{"compound": "WMo3Se5Te3", "space_group": "Pm", "method": "PBEsol", "theoretical largest energy gap near the Fermi level [eV]": 0.797, "theoretical occupied-unoccupied gap [eV]": 0.797}
{"compound": "SrB2MnO6", "space_group": "R-3", "system": "neutral O vacancy, 40-atom cell", "method": "HSE06", "theoretical largest energy gap near the Fermi level [eV]": 2.844, "theoretical occupied-unoccupied gap [eV]": 2.844, "cell spin magnetic moment [μB]": 14, "maximum local spin moment [μB]": 3.483}